Simulation summary

## BaMg2AuSi (space group #107)
rMS-RPBEl results
remark: doubtful: it includes the strain energy of another functional's geometry
formation energy: -0.49 eV/atom

## Zr3Ti3Sn2Pb (space group #189)
LAK results
density of states within about 0.4 eV of the Fermi level: 0.633 states/eV per atom

## TiSnS2Se2 (110) surface (space group #44), t_film = 10.2 Å
DFT-HSE06 results
calculated smallest direct gap: 1.164 eV

## K2AgVSe4 (space group Fddd), (100) surface, 5.9 Å film
DFT-PBEsol results
magnetic moment: 0.12 μB/atom

## Ti3PdNi3P4 (space group #6)
SevenNet-l3i5 (machine-learned potential) results
shear modulus (Hill average): 63.76 GPa
Young's modulus (Hill average): 168.6 GPa
highest zone-centre vibration of the computed cell: 403.2 cm⁻¹
Poisson's ratio (Hill average): 0.323
longitudinal speed of sound in a polycrystal: 6.347 km/s
transverse speed of sound in a polycrystal: 3.248 km/s

## MgLa2Al (space group #123), point defect Si_Al, 1/8 substitution
DFT-HSE06 results
density of states within about 0.4 eV of the Fermi level: 0.630 states/eV per atom

## FeSi-type PdAl, point defect Ni_Al, 1/16 substitution
DFT-PBEsol results
substitution energy: 2.11 eV

## Sc6Sn2Si (space group #157)
optB88-vdW results
density of states within about 0.4 eV of the Fermi level: 1.327 states/eV per atom

## Fe6IrAl (space group #12)
DFT-PBEsol results
magnetic moment: 1.81 μB/atom

## In2Al5GaSe4S4 (space group #8)
PET-OMAD-S+D3(BJ) (machine-learned potential) results
formation energy: -0.65 eV/atom

## Nb2W (001) surface (space group #139), t_film = 9.7 Å
HSE03 results
density of states within about 0.2 eV of the Fermi level: 0.967 states/eV per atom

## Sc5NiAg4, (110) film, ca. 9 Å thick, in the ordered crystal's own setting
BEEF-vdW results
density of states within about 0.2 eV of the Fermi level: 1.028 states/eV per atom

## Ba2SrV2O8 (space group #166)
DFT-HSE06 results
volume: 15.5 Å³/atom

## CdZrF6 (space group #225), point defect Cd_Zr^×, 32-atom host supercell
DFT-PBEsol results
net spin moment of the cell: 1.999 μB
largest spin moment on one atom: 0.290 μB

## SrZnB2O5 (space group #5), point defect H_i^×, relative to the pure elements, supercell of 27 atoms
DFT-PBEsol results
formation energy: 2.39 eV

## Nb4VTl (space group #38)
HISS+SOC results
volume: 17.7 Å³/atom